Computed values

Within DFT-PBEsol, Cs3TeO3F3 (R3) is found to have a wavenumber of the lowest-lying optical phonon at the Brillouin zone centre (negative if imaginary) of 31.57 cm-1, an average ε∞ of 2.790, a static refractive index n(0) averaged over directions of 1.670 and a birefringence (ne − no) of -0.017.
Within DFT-PBEsol, Ba2NbSnO6 (P4/mmm) is found to have a wavenumber of the lowest-lying optical phonon at the Brillouin zone centre (negative if imaginary) of -116.2 cm-1.
V4Ni (C2/m) was studied in MEAM (force field), where its wavenumber of the lowest-lying optical phonon at the Brillouin zone centre (negative if imaginary) equals 145.4 cm-1.
Within PET-OMAD-S (machine-learned potential), Cu3Au-type PtCu3 is found to have a wavenumber of the lowest-lying optical phonon at the Brillouin zone centre (negative if imaginary) of 134.6 cm-1.
Within DFT (r2SCAN), NiSn (P6_3/mmc) is found to have a wavenumber of the lowest-lying optical phonon at the Brillouin zone centre (negative if imaginary) of 135.4 cm-1.
Within DFT (LDA), ordered AgInS0.5Te1.5 (C2) (under 1.5 GPa pressure) is found to have a wavenumber of the lowest-lying optical phonon at the Brillouin zone centre (negative if imaginary) of 24.19 cm-1.
Within MACE-MPA-0 (machine-learned potential), Na3Ag3Sb2 (R-3m) is found to have a wavenumber of the lowest-lying optical phonon at the Brillouin zone centre (negative if imaginary) of 44.42 cm-1.
Within DFT (r2SCAN), ordered Cd0.8Hg0.2Te (R3m) ([11-20]–[0001] shear strain: +3%) is found to have a wavenumber of the lowest-lying optical phonon at the Brillouin zone centre (negative if imaginary) of 17.38 cm-1.
Ta2RuAl (Immm) was studied in DFT-PBEsol, where its wavenumber of the lowest-lying optical phonon at the Brillouin zone centre (negative if imaginary) equals 127.6 cm-1, its electron-phonon coupling parameter equals 0.494 and its electron mean free path at 300 K equals 5.117 nm.
MgTi2Sn (P4/mmm) was studied in DFT-PBEsol, where its wavenumber of the lowest-lying optical phonon at the Brillouin zone centre (negative if imaginary) equals 169.3 cm-1, its basal-plane resistivity due to electron-phonon scattering at 300 K equals 21.30 micro-ohm cm, its phonon-induced electrical resistivity in the c direction at 300 K equals 45.20 micro-ohm cm, its electron-phonon coupling parameter equals 0.371 and its electron mean free path at 300 K equals 4.558 nm.
Within HSE06+D3(BJ), Sc2GeS4 (R-3m) is found to have a wavenumber of the lowest-lying optical phonon at the Brillouin zone centre (negative if imaginary) of -50.60 cm-1.
RbVCl3 (P6_3/mmc) was studied in MACE-MPA-0 (machine-learned potential) (remark: not the ground state), where its wavenumber of the lowest-lying optical phonon at the Brillouin zone centre (negative if imaginary) equals 19.09 cm-1.
MgTiCuZn (F-43m) (under 5 GPa pressure) was studied in hybrid DFT (HSE06), where its wavenumber of the lowest-lying optical phonon at the Brillouin zone centre (negative if imaginary) equals 140.3 cm-1.
BaZn2GeSi (I4mm) was studied in DFT-PBEsol, where its wavenumber of the lowest-lying optical phonon at the Brillouin zone centre (negative if imaginary) equals 52.39 cm-1, its basal-plane resistivity due to electron-phonon scattering at 300 K equals 24.32 micro-ohm cm, its phonon-induced electrical resistivity in the c direction at 300 K equals 39.10 micro-ohm cm, its electron-phonon coupling parameter equals 0.319 and its electron mean free path at 300 K equals 10.78 nm.
Within hybrid DFT (HSE06), Ca2BiBr (R-3m) is found to have a wavenumber of the lowest-lying optical phonon at the Brillouin zone centre (negative if imaginary) of 28.27 cm-1.
black P ([100]–[001] shear strain: +4.5%) was studied in HSE06+D3(BJ), where its wavenumber of the lowest-lying optical phonon at the Brillouin zone centre (negative if imaginary) equals 66.14 cm-1.